## wurtzite GaN (P63mc), Be on Ga's site next to Zn on Ga's site, charge -1, spin 1/2, about C1 symmetry, nucleus: N with 1 Be at 1.81 Å, 2 Ga at 1.95 to 1.96 Å and 1 Zn at 2.30 Å, with the most spin
r²SCAN on HSE06 geometries results
remark: in a test radical the isotropic part was over 25% off the all-electron value
isotropic ¹⁴N hyperfine coupling a: 38.8 MHz
axial ¹⁴N hyperfine coupling b (A∥ = a + 2b): 28.3 MHz